Computed values

TiVC2 (R-3m) by LAK => average DOS within approximately ±0.2 eV of the Fermi level 0.395 states/eV per atom, ⟨vF⟩ 4.449 10⁵ m/s
AuCl6LiTa (R3) by LDA (remark: doubtful: the average over energy may be far from the value at the Fermi level itself, and can even change the other way) => average DOS within approximately ±0.2 eV of the Fermi level 0.606 states/eV per atom
L11 PtCu (R-3m), +1% biaxial strain in the (0001) plane, other dimensions held by PBEsol (remark: doubtful) => average DOS within approximately ±0.2 eV of the Fermi level 0.441 states/eV per atom
AlBi2In (R3m) by PBEsol (remark: doubtful) => average DOS within approximately ±0.2 eV of the Fermi level 0.043 states/eV per atom
LaOs3Si2 (P6/mmm) by PBEsol (remark: doubtful) => average DOS within approximately ±0.2 eV of the Fermi level 0.884 states/eV per atom
GeHfSiZr (Pmmm) by r2SCAN => average DOS within approximately ±0.2 eV of the Fermi level 0.350 states/eV per atom, ⟨vF⟩ 4.944 10⁵ m/s
GeMoSi (Cmcm), [100]–[010] shear strain: +2.25% by PBE => average DOS within approximately ±0.2 eV of the Fermi level 0.139 states/eV per atom, E_strain 3.746 meV atom⁻¹, tangential stress 3.667 GPa
Co5FeMnPt (Pmmm) by PBEsol => average DOS within approximately ±0.2 eV of the Fermi level 1.470 states/eV per atom, spin polarisation near the Fermi level -6.85 %, largest atomic spin magnetic moment 2.539 μB
Hf5MoC4 (P-3m1), at 8 GPa by PBE => average DOS within approximately ±0.2 eV of the Fermi level 0.371 states/eV per atom
GePb (F-43m) by PBEsol => average DOS within approximately ±0.2 eV of the Fermi level 0.170 states/eV per atom, ⟨vF⟩ 8.144 10⁵ m/s
S (Pm-3m), uniaxially strained by +1.5% along [111], zero transverse strain by PBE => average DOS within approximately ±0.2 eV of the Fermi level 0.479 states/eV per atom, ⟨vF⟩ 14.56 10⁵ m/s
CHf2Si (R-3m), P = 2 GPa by PBE+rVV10L => average DOS within approximately ±0.2 eV of the Fermi level 0.344 states/eV per atom
PdAuSn8 (C222), +1.6% biaxial strain in the (010) plane by rSCAN => average DOS within approximately ±0.2 eV of the Fermi level 0.365 states/eV per atom, mean in-plane stress σ∥ (positive = tensile) 1.550 GPa
CoIrMnSi (F-43m) by PBE (remark: doubtful) => average DOS within approximately ±0.2 eV of the Fermi level 0.254 states/eV per atom, spin polarisation near the Fermi level 99.74 %
Co4Fe5Pd (P4/mmm), -1% isotropic strain within the (001) plane by vdW-DF-C09 (remark: doubtful: the k-mesh, or the interpolation on it, may be too coarse) => average DOS within approximately ±0.2 eV of the Fermi level 0.728 states/eV per atom, spin polarisation near the Fermi level -56.50 %
1T-TaS2 (P-3m1), +1% uniaxial strain along [1-100], other dimensions held by PBEsol => average DOS within approximately ±0.2 eV of the Fermi level 0.484 states/eV per atom, ⟨vF⟩ 5.433 10⁵ m/s
Ta2Nb2C2TeS (Pmm2), +2% uniaxial strain along [010] by revPBE => average DOS within approximately ±0.2 eV of the Fermi level 0.332 states/eV per atom, E_strain 4.965 meV atom⁻¹, uniaxial stress σ (positive in tension) 5.347 GPa
Se4TiZr, atomically thin sheet by GFN1-xTB (tight binding) => average DOS within approximately ±0.2 eV of the Fermi level 0.600 states/eV per atom
Si7Sn (P3m1), uniaxial strain ∥ [0001]: +2.4% by SCAN => average DOS within approximately ±0.2 eV of the Fermi level 0.092 states/eV per atom
MoS4Ti (P-6m2), uniaxial strain ∥ [1-100]: -1% by rev-vdW-DF2 (remark: doubtful) => average DOS within approximately ±0.2 eV of the Fermi level 0.180 states/eV per atom
CdPbAsCl (P3m1), at 3 GPa by LDA => average DOS within approximately ±0.2 eV of the Fermi level 0.203 states/eV per atom
Pd3V (I4/mmm) by PBE => average DOS within approximately ±0.2 eV of the Fermi level 0.985 states/eV per atom, spin polarisation near the Fermi level 67.20 %, largest atomic spin magnetic moment 1.030 μB
CaHfNi4Si4 (C2/m), +2% uniaxial strain along [100], other dimensions held by PBE => average DOS within approximately ±0.2 eV of the Fermi level 0.643 states/eV per atom
In3N2As (Imm2) by PBEsol => average DOS within approximately ±0.2 eV of the Fermi level 0.102 states/eV per atom
GeSiTa (P4/mmm) by PBE => average DOS within approximately ±0.2 eV of the Fermi level 0.266 states/eV per atom
TiCoNi2Al4 (Pm), on the lattice of TiCoNi2Si4 by PBEsol => average DOS within approximately ±0.2 eV of the Fermi level 0.571 states/eV per atom
C16 Zr2Ni (I4/mcm), +1% biaxial strain in the (001) plane by PBE => average DOS within approximately ±0.2 eV of the Fermi level 1.123 states/eV per atom, E_strain 2.194 meV atom⁻¹, mean in-plane stress σ∥ (positive = tensile) 1.788 GPa
GePt6Si2 (P-6), uniaxially strained by +2% along [0001], zero transverse strain by PBEsol => average DOS within approximately ±0.2 eV of the Fermi level 0.212 states/eV per atom, E_strain 4.124 meV atom⁻¹, uniaxial stress σ (positive in tension) 4.593 GPa
BiNbO6Pb2 (P4/mmm) by revPBE => average DOS within approximately ±0.2 eV of the Fermi level 0.183 states/eV per atom
Nb2ReV (P2/m), uniaxial strain ∥ [010]: +2% by PBE => average DOS within approximately ±0.2 eV of the Fermi level 0.749 states/eV per atom, ⟨vF⟩ 5.017 10⁵ m/s
CGe3 (P3m1), P = 4 GPa by LDA => average DOS within approximately ±0.2 eV of the Fermi level 0.180 states/eV per atom
B2 AuLu by PBEsol => average DOS within approximately ±0.2 eV of the Fermi level 0.479 states/eV per atom, ⟨vF⟩ 7.128 10⁵ m/s, isotropic shear modulus μ (Hill approximation) 42.22 GPa, E_Hill 112.0 GPa, C11 153.8 GPa, C12 84.25 GPa